First-principles data

compound & space group & system & theory & remark & result \\
\hline
YbAuSb & P63mc & - & SCAN+rVV10 & - & density of states within about 0.2 eV of the Fermi level 0.064 states/eV per atom \\
PtAuBi2 & R-3m & neutral Au vacancy, 28-atom cell & DFT (r2SCAN) & - & mean outward shift of the defect site's first shell of neighbours 0.073 Å; largest shift of a host atom 0.075 Å \\
Cu₆Ca₃As₃Sb₂P & P31m & - & DFT-PBEsol & - & volume 19.5 Å³/atom \\
Rb2MgMnF6 & P4/mmm & - & DFT (r2SCAN) & not the ground state & lattice constant a 5.858 Å; lattice constant c 4.151 Å \\